DFT-PBE run on HfZrO4 in P21/m, (010) surface, 5.4 Å film (remark: doubtful: the cell's symmetry or starting geometry may have kept it from a lower structure) finished: ionization potential = 5.13 eV
DFT-PBE run on PtPdZn2 in No. 63, (001) facet, slab thickness = 4.0 Å finished: work function = 4.60 eV
AM05 run on Ruddlesden–Popper K2NiF4, copper on the nickel site (CuNi), 1 out of 4 (remark: doubtful: it includes the strain energy of another functional's geometry) finished: substitution energy = 0.53 eV
PET-OMAD-S (machine-learned potential) run on Al3N2As in P3m1 finished: volume = 13.8 Å³ per atom
PW91 run on TaNbO5 in No. 26, neutral tantalum on the niobium site (TaNb), 28-atom supercell, elemental reference states (remark: doubtful: it includes the strain energy of another functional's geometry) finished: defect formation energy = -0.65 eV
SevenNet-l3i5 (machine-learned potential) run on Al3GaAs4 in No. 215, neutral gallium interstitial (Ga(i)), 32-atom supercell, elemental reference states finished: defect formation energy = 2.02 eV
DFT-PBEsol run on TiVGeSi3 in No. 5 finished: lattice constant a = 4.709 Å, lattice constant b = 8.140 Å, lattice constant c = 4.845 Å, density = 5.232 g/cm³, mean distance to the nearest neighbour = 2.508 Å, mean distance from V to its 10 nearest neighbours = 2.640 Å
DFT (LDA) run on Hf2TiCN2 in No. 44 finished: calculated band gap = 0.00 eV
PBE+D3(BJ) run on WMoS2Se2 in No. 8, ultrathin sheet, 3L (remark: doubtful) finished: ionization potential = 4.94 eV
WC run on SrCaNi4As4 in No. 12, (010) facet, slab thickness = 8.2 Å (remark: doubtful: it includes the strain energy of another functional's geometry) finished: surface energy = 1.19 J/m²
DFT-PBE run on ZnSnO3 in No. 12, (100) facet, slab thickness = 12.6 Å finished: ionization potential = 6.15 eV
DFT-PBE run on Zn3SSeTe in No. 156, neutral zinc vacancy defect (VZn) (next to 3 S and 1 Se), 24-atom supercell finished: mean outward shift of the defect site's first shell of neighbours = -0.005 Å, largest shift of a host atom = 0.150 Å
optB88-vdW run on Si2GeC in No. 8, (010) facet, slab thickness = 6.9 Å (remark: doubtful: it includes the strain energy of another functional's geometry) finished: surface energy = 0.82 J/m²
DFT-r2SCAN run on TaMo5 in No. 65, lead on the molybdenum site (PbMo) (next to 4 Mo and 4 Ta), 20% Pb-doped (remark: doubtful) finished: lattice constant b = 13.47 Å
MACE-MPA-0 (machine-learned potential) run on InGaAl2O6 in No. 146 finished: bulk modulus = 192 GPa
PBE0@PBE run on tetragonal AgGaS2, (110) facet, slab thickness = 6.1 Å finished: ionization potential = 7.21 eV
PBE+D3(BJ) run on Al2PAs in No. 160, (11-20) facet, slab thickness = 7.9 Å finished: ionization potential = 5.56 eV
r²SCANh run on Co3Zn2O8 in No. 186, neutral zinc on the cobalt site (ZnCo), 26-atom supercell (remark: doubtful) finished: calculated widest gap near the Fermi level = 0.559 eV, calculated gap between filled and empty levels = 0.559 eV
SCAN run on TaV2NbO10 in Amm2 (remark: doubtful: it includes the strain energy of another functional's geometry) finished: energy of mixing from Ta3NbO10 and V3NbO10 in the Amm2 structure = 10.95 meV/atom
DFT-HSE06 run on AlP in No. 166, (0001) facet, slab thickness = 6.6 Å finished: calculated band gap = 2.98 eV [measured: bulk AlP (F-43m): band gap = 2.5 eV (0 K)]
WC run on GaAlO3 in No. 148, (0001) facet, slab thickness = 8.9 Å (remark: doubtful: it includes the strain energy of another functional's geometry) finished: surface energy = 1.34 J/m²
WC run on BiPd in No. 194, (11-20) facet, slab thickness = 6.5 Å finished: calculated band gap = 0.00 eV [measured: bulk BiPd (orthorhombic, Cmc21): band gap = 0 eV (a metal, no gap)]
DFT-PBE run on NiPt3O8 in No. 164 (remark: doubtful: it includes the strain energy of another functional's geometry) finished: energy of formation = -0.50 eV per atom
DFT-PBE run on VPdNi in No. 44, (110) facet, slab thickness = 4.3 Å finished: work function = 4.69 eV